{"formula": "tin(II) chloride phosphate", "sg": "P21", "xc": "r2SCAN+rVV10", "O2 release energy [eV per molecule]": 6.56, "relative mass loss Δm/m0 for the first O2 release step [%]": 17.4}
{"formula": "nickel phosphate", "sg": "R-3m", "case": "species: O2, start: crystal", "xc": "r2SCANh", "remark": "the crystal is unstable", "O2 release energy [eV per molecule]": 5.74}
{"formula": "NiAcO3", "sg": "Pm-3m", "case": "species: O2, start: crystal", "xc": "r2SCAN+U", "O2 release energy [eV per molecule]": 2.57, "relative mass loss Δm/m0 for the first O2 release step [%]": 2.4}
{"formula": "cubic SrRuO3", "sg": "Pm-3m", "xc": "r²SCAN", "remark": "the crystal is unstable", "O2 release energy [eV per molecule]": 3.44}
{"formula": "CaBiO5P", "sg": "P-1", "xc": "r2SCAN+rVV10", "O2 release energy [eV per molecule]": 4.72, "relative mass loss Δm/m0 for the first O2 release step [%]": 2.1}
{"formula": "SrAcFePaO6", "sg": "Pc", "xc": "r2SCAN+U", "remark": "the crystal is unstable", "O2 release energy [eV per molecule]": 3.18}